Formula	Space group	Theory	Result
Mg1 Zn2 Zr2	Cmmm, orthorhombic	DFT (r2SCAN)	Vzz(Mg) -0.68 ×10²¹ V/m²; (Vxx − Vyy)/Vzz at the Mg site 0.49; Mg quadrupolar coupling magnitude 3.29 MHz; highest ν_NQR(Mg) 0.948 MHz; Vzz(Zr) -9.15 ×10²¹ V/m²; (Vxx − Vyy)/Vzz at the Zr site 0.16
Al3 Au1 Ni2 Zr3	P-62m, hexagonal	DFT (r2SCAN)	Vzz(Zr) 6.52 ×10²¹ V/m²; (Vxx − Vyy)/Vzz at the Zr site 0.96; Zr quadrupolar coupling magnitude 27.7 MHz; highest ν_NQR(Zr) 7.38 MHz; Vzz(Ni) 1.12 ×10²¹ V/m²; (Vxx − Vyy)/Vzz at the Ni site 0.00
Ag1 O6 Te1 Ti1	C2/c, monoclinic	DFT (r2SCAN)	Vzz(Te) 4.84 ×10²¹ V/m²; (Vxx − Vyy)/Vzz at the Te site 0.03
La2Ni3AlGe4	P-4m2	DFT (r2SCAN)	Vzz(La) 5.39 ×10²¹ V/m²; (Vxx − Vyy)/Vzz at the La site 0.48; La quadrupolar coupling magnitude 26.8 MHz; highest ν_NQR(La) 5.61 MHz; Vzz(Al) -1.25 ×10²¹ V/m²; (Vxx − Vyy)/Vzz at the Al site 0.00
VF3·3H2O	R3m, rhombohedral	r2SCAN+U+rVV10	Vzz(F) 5.71 ×10²¹ V/m²; (Vxx − Vyy)/Vzz at the F site 0.50
Ir2 Mg2 Zn1	P4/mbm, tetragonal	DFT (r2SCAN)	Vzz(Mg) 2.43 ×10²¹ V/m²; (Vxx − Vyy)/Vzz at the Mg site 0.65; Mg quadrupolar coupling magnitude 11.7 MHz; highest ν_NQR(Mg) 3.28 MHz; Vzz(Zn) 12.7 ×10²¹ V/m²; (Vxx − Vyy)/Vzz at the Zn site 0.00
Al2 Ba1 Zn3	Cmcm, orthorhombic	DFT (r2SCAN)	Vzz(Ba) -5.74 ×10²¹ V/m²; (Vxx − Vyy)/Vzz at the Ba site 0.85; Ba quadrupolar coupling magnitude 32.8 MHz; highest ν_NQR(Ba) 18.3 MHz; Vzz(Al) -0.52 ×10²¹ V/m²; (Vxx − Vyy)/Vzz at the Al site 0.89
C8H12O4S	P2_1, monoclinic	r2SCAN+rVV10	Vzz(S) -28.2 ×10²¹ V/m²; (Vxx − Vyy)/Vzz at the S site 0.58; S quadrupolar coupling magnitude 47.3 MHz; highest ν_NQR(S) 24.9 MHz
C15H19AgBrN3O	P-1, triclinic	r2SCAN+rVV10	Vzz(Ag) -23.2 ×10²¹ V/m²; (Vxx − Vyy)/Vzz at the Ag site 0.50; Vzz(O) -17.5 ×10²¹ V/m²; (Vxx − Vyy)/Vzz at the O site 0.30; O quadrupolar coupling magnitude 10.9 MHz; highest ν_NQR(O) 3.20 MHz
Ce1 Cl6 Rb1 Tl1	P-31c, trigonal	r2SCAN+rVV10	Vzz(Rb) 2.32 ×10²¹ V/m²; (Vxx − Vyy)/Vzz at the Rb site 0.00; Rb quadrupolar coupling magnitude 7.49 MHz; highest ν_NQR(Rb) 3.75 MHz; Vzz(Tl) 7.72 ×10²¹ V/m²; (Vxx − Vyy)/Vzz at the Tl site 0.00
K2 Np2 S6 V1	C2/m, monoclinic	r2SCAN+rVV10	Vzz(K) -2.01 ×10²¹ V/m²; (Vxx − Vyy)/Vzz at the K site 0.05; K quadrupolar coupling magnitude 2.93 MHz; highest ν_NQR(K) 1.47 MHz; Vzz(V) -2.04 ×10²¹ V/m²; (Vxx − Vyy)/Vzz at the V site 0.31
Rh1 Zn6	Fm-3m, cubic	DFT (r2SCAN)	Vzz(Rh) 0.00 ×10²¹ V/m²; Vzz(Zn) -6.86 ×10²¹ V/m²; (Vxx − Vyy)/Vzz at the Zn site 0.81; Zn quadrupolar coupling magnitude 20.2 MHz; highest ν_NQR(Zn) 5.52 MHz
CaIn2Se4	Cmcm	r2SCAN+rVV10	Vzz(Ca) 2.16 ×10²¹ V/m²; (Vxx − Vyy)/Vzz at the Ca site 0.48; Ca quadrupolar coupling magnitude 2.13 MHz; highest ν_NQR(Ca) 0.445 MHz; Vzz(In) -12.0 ×10²¹ V/m²; (Vxx − Vyy)/Vzz at the In site 0.04
Gd2RuGa6	Fm-3m	DFT (r2SCAN)	Vzz(Gd) -0.13 ×10²¹ V/m²; (Vxx − Vyy)/Vzz at the Gd site 0.00; Gd quadrupolar coupling magnitude 4.13 MHz; highest ν_NQR(Gd) 2.07 MHz; Vzz(Ga) -2.61 ×10²¹ V/m²; (Vxx − Vyy)/Vzz at the Ga site 0.00
Bi1 Na3 Np2 Se6	C2/m, monoclinic	r2SCAN+rVV10	Vzz(Bi) -7.57 ×10²¹ V/m²; (Vxx − Vyy)/Vzz at the Bi site 0.34; Bi quadrupolar coupling magnitude 77.3 MHz; highest ν_NQR(Bi) 12.8 MHz
ordered W0.5Mo0.5	Cmmm, orthorhombic	DFT (r2SCAN)	Vzz(W) 4.15 ×10²¹ V/m²; (Vxx − Vyy)/Vzz at the W site 0.64; Vzz(Mo) -1.72 ×10²¹ V/m²; (Vxx − Vyy)/Vzz at the Mo site 0.62; Mo quadrupolar coupling magnitude 0.916 MHz; highest ν_NQR(Mo) 0.258 MHz
Ag2 Cl6 Cu1 K1	P1, triclinic	r2SCAN+U+rVV10	Vzz(K) -0.96 ×10²¹ V/m²; (Vxx − Vyy)/Vzz at the K site 0.97; K quadrupolar coupling magnitude 1.40 MHz; highest ν_NQR(K) 0.804 MHz; Vzz(Cu) -13.2 ×10²¹ V/m²; (Vxx − Vyy)/Vzz at the Cu site 0.35
Ag5 Br8 Cr1	Cmmm, orthorhombic	r2SCAN+U+rVV10	Vzz(Cr) 0.60 ×10²¹ V/m²; (Vxx − Vyy)/Vzz at the Cr site 0.15; Cr quadrupolar coupling magnitude 2.18 MHz; highest ν_NQR(Cr) 1.10 MHz
As3 Au1 Ca2 Pd4	P-4m2, tetragonal	DFT (r2SCAN)	Vzz(Ca) 0.65 ×10²¹ V/m²; (Vxx − Vyy)/Vzz at the Ca site 0.72; Ca quadrupolar coupling magnitude 0.643 MHz; highest ν_NQR(Ca) 0.130 MHz
Zr4CoSn	P4/mcc	DFT (r2SCAN)	Vzz(Zr) 6.84 ×10²¹ V/m²; (Vxx − Vyy)/Vzz at the Zr site 0.33; Zr quadrupolar coupling magnitude 29.1 MHz; highest ν_NQR(Zr) 8.56 MHz; Vzz(Co) 0.75 ×10²¹ V/m²; (Vxx − Vyy)/Vzz at the Co site 0.00
Sn3Se3S	P21/m	r2SCAN+rVV10	Vzz(S) 3.83 ×10²¹ V/m²; (Vxx − Vyy)/Vzz at the S site 0.11; S quadrupolar coupling magnitude 6.42 MHz; highest ν_NQR(S) 3.22 MHz
Al2 Co3 Ti1	Cmmm, orthorhombic	DFT (r2SCAN)	Vzz(Ti) 0.68 ×10²¹ V/m²; (Vxx − Vyy)/Vzz at the Ti site 0.17; Ti quadrupolar coupling magnitude 4.06 MHz; highest ν_NQR(Ti) 0.868 MHz
Ge4 La1 Sr1	I-4m2, tetragonal	DFT (r2SCAN)	Vzz(Sr) -1.32 ×10²¹ V/m²; (Vxx − Vyy)/Vzz at the Sr site 0.00; Sr quadrupolar coupling magnitude 9.77 MHz; highest ν_NQR(Sr) 1.63 MHz; Vzz(La) -2.68 ×10²¹ V/m²; (Vxx − Vyy)/Vzz at the La site 0.00
Mo4 Nb5	I4/mmm, tetragonal	DFT (r2SCAN)	Vzz(Mo) -1.25 ×10²¹ V/m²; (Vxx − Vyy)/Vzz at the Mo site 0.91; Mo quadrupolar coupling magnitude 0.667 MHz; highest ν_NQR(Mo) 0.179 MHz
InNbF6	R-3m	DFT (r2SCAN)	Vzz(In) 2.15 ×10²¹ V/m²; (Vxx − Vyy)/Vzz at the In site 0.00; In quadrupolar coupling magnitude 40.2 MHz; highest ν_NQR(In) 6.70 MHz; Vzz(Nb) -1.90 ×10²¹ V/m²; (Vxx − Vyy)/Vzz at the Nb site 0.00
Ce3 Ga1 Mn1 S7	P6_3, hexagonal	DFT (r2SCAN)	Vzz(Mn) -0.51 ×10²¹ V/m²; (Vxx − Vyy)/Vzz at the Mn site 0.00; Mn quadrupolar coupling magnitude 4.06 MHz; highest ν_NQR(Mn) 1.22 MHz; Vzz(Ga) -0.78 ×10²¹ V/m²; (Vxx − Vyy)/Vzz at the Ga site 0.00
C18H11F	P2_1, monoclinic	r2SCAN+rVV10	Vzz(F) 27.4 ×10²¹ V/m²; (Vxx − Vyy)/Vzz at the F site 0.19
RbAcCoO4	P21/m	r2SCAN+U	Vzz(Rb) 3.09 ×10²¹ V/m²; (Vxx − Vyy)/Vzz at the Rb site 0.04; Rb quadrupolar coupling magnitude 9.97 MHz; highest ν_NQR(Rb) 4.99 MHz; Vzz(Co) -6.17 ×10²¹ V/m²; (Vxx − Vyy)/Vzz at the Co site 0.02
Au3 Ca4 In1	Pmm2, orthorhombic	DFT (r2SCAN)	Vzz(In) 9.56 ×10²¹ V/m²; (Vxx − Vyy)/Vzz at the In site 0.55; In quadrupolar coupling magnitude 178 MHz; highest ν_NQR(In) 29.0 MHz
Ca1 Li1 O9 P3	P-1, triclinic	DFT (r2SCAN)	Vzz(Li) 0.083 ×10²¹ V/m²; (Vxx − Vyy)/Vzz at the Li site 0.97; Li quadrupolar coupling magnitude 0.080 MHz; highest ν_NQR(Li) 0.046 MHz; Vzz(Ca) 3.24 ×10²¹ V/m²; (Vxx − Vyy)/Vzz at the Ca site 0.37
Fe1 Ir9 Ti2	P4/mmm, tetragonal	DFT (r2SCAN)	Vzz(Ti) -0.25 ×10²¹ V/m²; (Vxx − Vyy)/Vzz at the Ti site 0.00; Ti quadrupolar coupling magnitude 1.47 MHz; highest ν_NQR(Ti) 0.314 MHz; Vzz(Fe) 0.13 ×10²¹ V/m²; (Vxx − Vyy)/Vzz at the Fe site 0.00
As5 Pd3 Sr2	Ibam, orthorhombic	DFT (r2SCAN)	Vzz(Sr) 3.09 ×10²¹ V/m²; (Vxx − Vyy)/Vzz at the Sr site 0.76; Sr quadrupolar coupling magnitude 22.8 MHz; highest ν_NQR(Sr) 3.61 MHz